Calculated properties

formula, space group, system, functional, remark, result
3C-SiC, F4̄3m, "point defect Ru_{Si}, net magnetization 1 μB (q = +1), 0 μB (q = 0)", DD-r2SCAN, -, transition level above valence band (+1/0) 0.97 eV; transition level below conduction band (+1/0) 1.63 eV
"bare WC(0001), ending in W", -, "ordered monolayer of the phosphonic acid C18H39O3P (R-PO(OH)2 → RPO3H* + ½ H2, R = octadecyl), 3.9 molecules/nm², 2 per cell", rev-vdW-DF2, this kind of calculation missed its lab check; such tilts were far too large, mean tilt of the tails from the surface normal 47.5 degrees
substitutional Na on the Zr site in amorphous ZrB₂, -, averaged over sites, DFT-r2SCAN, not checked against measurements; a learned potential made the glass; sites were chosen for an easy hop of the host's atom, binding energy to a neighbouring Zr vacancy (positive if they attract) 0.16 eV; barrier to hop into a neighbouring Zr vacancy 0.43 eV; activation energy of the vacancy hop relative to Zr's own (barrier difference less binding) -1.18 eV
Hf_1 on clean MgO(100), -, -, DFT-PBEsol, the same calculation in r2SCAN+rVV10 missed its lab check on barriers; the program warned about an electronic state; assumes that the spin changes freely along the path, hopping diffusion barrier in the easiest direction 0.785 eV
HfB2, P6/mmm, Fe migration by the interstitial mechanism, RPBE on r2SCAN geometries, not checked against measurements; may not be converged with the cell's size; a moment differs between the k-meshes; a structure wasn't relaxed in its final electronic state, solution energy at the highest saddle (against bulk Fe) 8.98 eV
reaction Al(C2H5)* → Al* + C2H5* on Al-terminated D023-ZrAl3(110), -, -, optB88-vdW//rev-vdW-DF2, this method puts whole depositions too far uphill, reaction energy (each species adsorbed separately) 0.09 eV
beta-Ga₂O₃, -, "Si_{Ga}-Be_{Ga} complex, minimum-energy configuration at every charge state", DD-r2SCAN, its two charges lie on unlike sites or axes; not checked against measurements, transition level above valence band (+1/0) 1.62 eV; pressure coefficient of the transition level's height above the valence band (+1/0) -11 meV/GPa; pressure coefficient of the transition level's depth below the conduction band (+1/0) 56 meV/GPa
tetragonal TiAl, P4/mmm, "freestanding 1.83-nm-thick (110)-oriented thin film, hkl of the four-atom cell, 13 atomic planes, Al/Al terminations, at 300 K, transport direction [001]", PBEsol on rescaled r2SCAN geometries, not checked against measurements; functionals differ widely on its moments, ballistic conductance per width (Fermi level shifted by -0.2 eV) 14.4 G₀/nm; ballistic conductance per width (Fermi level shifted by -0.1 eV) 14.4 G₀/nm; ballistic conductance per width (Fermi level shifted by +0.1 eV) 14.6 G₀/nm; ballistic conductance per width (Fermi level shifted by +0.2 eV) 15.3 G₀/nm
diamond cubic Si, Fd3̄m, "Sn_{Si}-Ga_{Si} complex, net magnetization 1 μB (q = 0), 0 μB (q = -1)", HISS, the pair isn't bound at some charges; this method missed its lab check, transition level above valence band (0/-1) 0.32 eV; transition level below conduction band (0/-1) 1.10 eV
an O vacancy near the interface of amorphous Al2O3 on monolayer WSe2, -, "5.5 Å into the amorphous Al2O3 from interface 2, at a site bonded to 3 Al", TASK, one site in one model; shallow levels aren't counted; includes a wider rearrangement of the stack; a lower structure may be missing, stable charge with the Fermi level at the VBM of monolayer WSe2 2 e; stable charge with the Fermi level at the CBM of monolayer WSe2 0.00 e
an extra Ni atom in amorphous Zn2SiO4, -, mean over cells' lowest sites, PBEsol on r2SCAN geometries, not checked against measurements; a learned potential made the glass; charge or spin leaves the guest in some cells; inside a band, transition level above valence band (0/-1) 2.73 eV
the reaction Ni(iPr-amd)* → Ni* + iPr-amd* on Al-terminated NiAl(100), -, "iPr-amd: N,N'-diisopropylacetamidinate", RPBE//rev-vdW-DF2, no saddle was found on the path, energy of the proposed path's top above the adsorbed reactant 0.72 eV
a-In–Ga–Zn–O with cation ratio In:Ga:Zn = 3:1:2, -, "O atom (neighbours Zn at 1.97 Å (which has 4 O), Zn at 1.99 Å (4 O), In at 2.14 Å (6 O), In at 2.21 Å (5 O)), pristine, quenched model 5, 1 eV broadening, energies calibrated against the measured ZnO peak", r2SCAN with a full core hole, not checked against measurements; a learned potential made the glass, peak cross-section of the O K-edge absorption (1st of 2 peaks) 1.22 Mb; peak cross-section of the O K-edge absorption (2nd of 2 peaks) 0.87 Mb
gas-phase proton-transfer reaction Nb(NH₂)F₄ + NH₃ → Nb(NH₂)₂F₃ + HF, -, -, r2SCAN-D4//ωB97X-D3(BJ), the same calculation in ωB97M-V missed its lab check on transition metals' reaction enthalpies, reaction enthalpy at 298 K 83.5 kJ/mol
single Sn adatom on the Ru(0001) surface, -, -, transition-state theory on PBEsol with r2SCAN+rVV10's prefactor, the same calculation in r2SCAN+rVV10 missed its lab check on barriers, rate per path of hopping in the easiest direction (25 °C) 3.1e+10 s⁻¹; rate per path of hopping in the easiest direction (100 °C) 6.7e+10 s⁻¹
heterogeneous reaction TiBr₄(gas) + 2 SiHCl₃(gas) + 4 H₂(gas) → TiSi₂(solid) + 4 HBr(gas) + 6 HCl(gas), -, -, ωB97M-V with measured sublimation enthalpies and rev-vdW-DF2's formation energy of the solid, this method missed its lab check, reaction enthalpy at 298 K 6.50 eV